Simulation summary

Q: What does MACE-MPA-0 (machine-learned potential) give for Mg4HgTe5 (R3m)?
A: The C44 is 10.40 GPa, the Poisson's ratio νH in the Hill approximation is 0.336, the vL (polycrystal) is 3.336 km/s, the speed of sound (shear waves, polycrystal) is 1.658 km/s and the Debye characteristic temperature from elastic data is 169.4 K.

Task: estimate the PET-OMat-S (machine-learned potential) result for tetragonal YScPt intermetallic (P4/nmm) (remark: doubtful: the cell is unstable against strain in DFT).
Answer: C44 5.25 GPa and Poisson's ratio νH in the Hill approximation 0.437

Task: estimate the MACE-MPA-0 (machine-learned potential) result for trigonal CMg₂NTi₄ (P3̄m1).
Answer: C44 43.98 GPa, Poisson's ratio νH in the Hill approximation 0.295, vL (polycrystal) 7.218 km/s, speed of sound (shear waves, polycrystal) 3.895 km/s and Debye characteristic temperature from elastic data 527.2 K

Task: estimate the SevenNet-0 (machine-learned potential) result for Zr3Ti3CoSe2 (P-62m).
Answer: C44 44.01 GPa, Poisson's ratio νH in the Hill approximation 0.400, vL (polycrystal) 4.471 km/s, speed of sound (shear waves, polycrystal) 1.825 km/s and Debye characteristic temperature from elastic data 236.6 K

Task: estimate the rev-vdW-DF2 result for hexagonal AsBGaN (P6̄m2).
Answer: C44 6.40 GPa and Poisson's ratio νH in the Hill approximation 0.252

Q: What does MACE-MPA-0 (machine-learned potential) give for trigonal hafnium zirconium tin carbide Hf₃ZrSn₂C₂ (P3m1)?
A: The C44 is 106.5 GPa, the Poisson's ratio νH in the Hill approximation is 0.252, the vL (polycrystal) is 5.320 km/s, the speed of sound (shear waves, polycrystal) is 3.062 km/s and the Debye characteristic temperature from elastic data is 389.5 K.

Task: estimate the MACE-MPA-0 (machine-learned potential) result for hexagonal VAuGa intermetallic (P6̄2m) (remark: not the ground state; doubtful: it relaxed to a cell whose proportions differ from the given one's by over 8%).
Answer: C44 43.44 GPa, Poisson's ratio νH in the Hill approximation 0.388, vL (polycrystal) 3.699 km/s, speed of sound (shear waves, polycrystal) 1.580 km/s and Debye characteristic temperature from elastic data 212.2 K

Task: estimate the PET-OMat-S (machine-learned potential) result for MgZn5S3Se3 (P3m1).
Answer: C44 23.51 GPa, Poisson's ratio νH in the Hill approximation 0.299, vL (polycrystal) 4.771 km/s, speed of sound (shear waves, polycrystal) 2.556 km/s and Debye characteristic temperature from elastic data 301.6 K

Q: What does PET-MAD-S 1.6 (machine-learned potential) give for tetragonal Ba₂ZnCu intermetallic (P4/mmm)?
A: The C44 is 13.34 GPa, the Poisson's ratio νH in the Hill approximation is 0.267, the vL (polycrystal) is 2.870 km/s, the speed of sound (shear waves, polycrystal) is 1.617 km/s and the Debye characteristic temperature from elastic data is 169.3 K.

Task: estimate the PET-OMAD-S (machine-learned potential) result for Al4GaNAs4 (I-4).
Answer: C44 60.46 GPa, Poisson's ratio νH in the Hill approximation 0.269, Vickers hardness HV from an empirical formula 6.909 GPa, vL (polycrystal) 5.885 km/s, speed of sound (shear waves, polycrystal) 3.309 km/s and Debye characteristic temperature from elastic data 407.1 K

Q: What does SevenNet-l3i5 (machine-learned potential) give for tetragonal Ni₄AuGa₃ intermetallic (P4/mmm)?
A: The C44 is 27.20 GPa, the Poisson's ratio νH in the Hill approximation is 0.423, the vL (polycrystal) is 4.272 km/s, the speed of sound (shear waves, polycrystal) is 1.559 km/s and the Debye characteristic temperature from elastic data is 224.4 K.

Task: estimate the PET-OMAD-S (machine-learned potential) result for Ga4SnSb2S (I-42m).
Answer: C44 34.06 GPa, Poisson's ratio νH in the Hill approximation 0.270, vL (polycrystal) 3.958 km/s, speed of sound (shear waves, polycrystal) 2.222 km/s and Debye characteristic temperature from elastic data 247.0 K

Task: estimate the DFT (PBEsol) result for rhombohedral ClF₆K (R3̄).
Answer: C44 6.32 GPa, Poisson's ratio νH in the Hill approximation 0.297, vL (polycrystal) 2.842 km/s, speed of sound (shear waves, polycrystal) 1.528 km/s and Debye characteristic temperature from elastic data 207.2 K

Q: What does PET-OMAD-S+D3(BJ) (machine-learned potential) give for rhombohedral lithium titanium iodide Li₂TiI₆ (R3̄)?
A: The C44 is 12.80 GPa and the Poisson's ratio νH in the Hill approximation is 0.243.

Q: What does DFT (PBEsol) give for cubic YAgCuIn intermetallic (F4̄3m)?
A: The C44 is 43.27 GPa, the intraband plasma frequency ωp (isotropic average) is 4.926 eV, the mean ρ0 × λ over crystal directions is 14.70 10⁻¹⁶ Ω m², the Poisson's ratio νH in the Hill approximation is 0.345, the vL (polycrystal) is 4.082 km/s and the speed of sound (shear waves, polycrystal) is 1.983 km/s.

Task: estimate the PET-OMAD-S (machine-learned potential) result for tetragonal rubidium tantalum oxide Rb₃TaO₈ (I4̄2m).
Answer: C44 8.39 GPa, Poisson's ratio νH in the Hill approximation 0.349, vL (polycrystal) 3.162 km/s, speed of sound (shear waves, polycrystal) 1.523 km/s and Debye characteristic temperature from elastic data 200.2 K

Task: estimate the HSE06 hybrid DFT result for cubic NiGaAl intermetallic (F4̄3m).
Answer: C44 49.86 GPa, Poisson's ratio νH in the Hill approximation 0.323, vL (polycrystal) 5.657 km/s, speed of sound (shear waves, polycrystal) 2.894 km/s and Debye characteristic temperature from elastic data 392.3 K

Q: What does SevenNet-0 (machine-learned potential) give for tetragonal B₂GaLa₂N₂Ni (P4̄m2)?
A: The C44 is 59.02 GPa, the Poisson's ratio νH in the Hill approximation is 0.345, the vL (polycrystal) is 5.766 km/s, the speed of sound (shear waves, polycrystal) is 2.806 km/s and the Debye characteristic temperature from elastic data is 395.4 K.

Q: What does SevenNet-0 (machine-learned potential) give for trigonal O₆PbRuTe (P312)?
A: The C44 is 26.99 GPa, the Poisson's ratio νH in the Hill approximation is 0.334, the vL (polycrystal) is 4.109 km/s, the speed of sound (shear waves, polycrystal) is 2.053 km/s and the Debye characteristic temperature from elastic data is 280.1 K.

Task: estimate the PET-MAD-S 1.6 (machine-learned potential) result for rhombohedral beryllium zinc sulfide Be₂Zn₃S₅ (R3m).
Answer: C44 37.43 GPa, Poisson's ratio νH in the Hill approximation 0.278, vL (polycrystal) 6.264 km/s, speed of sound (shear waves, polycrystal) 3.471 km/s and Debye characteristic temperature from elastic data 443.3 K

Task: estimate the MACE-MPA-0 (machine-learned potential) result for tetragonal TaW₅Rh₂ intermetallic (P4̄m2).
Answer: C44 84.40 GPa, Poisson's ratio νH in the Hill approximation 0.350, vL (polycrystal) 5.138 km/s, speed of sound (shear waves, polycrystal) 2.465 km/s and Debye characteristic temperature from elastic data 330.2 K

Task: estimate the GAM result for rhombohedral strontium magnesium thallium chloride SrMgTl₂Cl₆ (R3̄).
Answer: C44 2.18 GPa

Q: What does SevenNet-0 (machine-learned potential) give for tetragonal titanium copper boride Ti₂CuB₂ (P4/mbm)?
A: The C44 is 131.7 GPa, the Poisson's ratio νH in the Hill approximation is 0.296, the vL (polycrystal) is 7.502 km/s, the speed of sound (shear waves, polycrystal) is 4.040 km/s and the Debye characteristic temperature from elastic data is 606.6 K.

Task: estimate the MACE-MPA-0 (machine-learned potential) result for tetragonal Sc₃TiZn₄ intermetallic (P4/mmm).
Answer: C44 70.14 GPa, Poisson's ratio νH in the Hill approximation 0.249, vL (polycrystal) 4.897 km/s, speed of sound (shear waves, polycrystal) 2.830 km/s and Debye characteristic temperature from elastic data 358.6 K